Within r2SCAN, the 57Fe Mössbauer parameters of cubic LiVFeSi in F-43m is found to have an iron isomer shift referenced to α-Fe foil of -0.17 mm/s and a quadrupole splitting (QS) at the Fe site of 0.00 mm/s.

orthorhombic La2NiAu3 in Pmm2 was studied in r2SCAN, where its C_abs/V of a small sphere in water (400–700 nm) equals 22 μm²/μm³ and its C_abs/V of a small sphere in water (700–1350 nm) equals 6.5 μm²/μm³.